Calculated properties

compound; system; method; remark; energy relative to AbBcA BaAcB stacking [meV per unit cell]; interlayer spacing between the facing atomic planes [Å]
bilayer of α-In2Se3-type Al2Se3 (fourfold side down) in AbBcA CbBaC stacking; anion positions in capital letters, lowest atomic plane first; optB86b-vdW; "not checked against measurements; rough, as the gap is nearly or fully closed; sensitive to the choice of valence shells"; 1.91; 3.266